{"compound": "Cs2HgBr4", "space_group": "P21/c", "method": "r2SCAN+rVV10", "electron density-of-states effective mass [m_0]": 0.61, "effective DOS Nc (T = 300 K) [cm^-3]": 1.2e+19, "energy separation to the next conduction band [eV]": 0.23, "hole effective mass [m_0]": 2.3, "m*_DOS,h [m_0]": 4.1, "Nv at 300 K [cm^-3]": 2.1e+20}
{"compound": "CaAgRhF6", "space_group": "P42nm", "method": "r²SCAN", "electron density-of-states effective mass [m_0]": 8.0, "effective DOS Nc (T = 300 K) [cm^-3]": 5.7e+20, "energy separation to the next conduction band [eV]": 0.00, "hole effective mass [m_0]": 7.9, "m*_DOS,h [m_0]": 7.4, "Nv at 300 K [cm^-3]": 5.1e+20}
{"compound": "orthorhombic Cs3U2O7", "space_group": "Cmcm", "method": "r2SCAN+U", "electron density-of-states effective mass [m_0]": 32, "effective DOS Nc (T = 300 K) [cm^-3]": 4.4e+21, "gap to the next-higher conduction band in the same spin channel [eV]": 0.00, "energy distance to the bottom of the conduction band of opposite spin [eV]": 0.03, "m*_DOS,h [m_0]": 28, "Nv at 300 K [cm^-3]": 3.7e+21}
{"compound": "rhombohedral BaCa3Br8", "space_group": "R-3m", "method": "r2SCAN+rVV10", "electron density-of-states effective mass [m_0]": 1.3, "effective DOS Nc (T = 300 K) [cm^-3]": 3.9e+19, "energy separation to the next conduction band [eV]": 0.00, "hole effective mass [m_0]": 1.2, "m*_DOS,h [m_0]": 1.3, "Nv at 300 K [cm^-3]": 3.8e+19}